First-principles data

| compound | symmetry | case | method | result | expt. |
|---|---|---|---|---|---|
| orthorhombic calcium palladium oxide (CaPdO3) | Cmcm | (0 0 1)-oriented surface | r²SCAN | surface energy 1.62 J/m2 | - |
| tetragonal intermetallic Li2CoGa | I-4m2 | - | r²SCAN | formation energy -0.09 eV/atom | - |
| rhombohedral Te3Se3 | R-3 | - | r²SCAN | calculated band gap 1.20 eV | Se0.5Te0.5 (alloy, P3121): optical gap 0.75 eV (approximate, nominal composition, optical absorption) |
| tetragonal intermetallic NbZn2Ga | P4/mmm | (1 1 2)-oriented surface | r²SCAN | surface energy 1.83 J/m2 | - |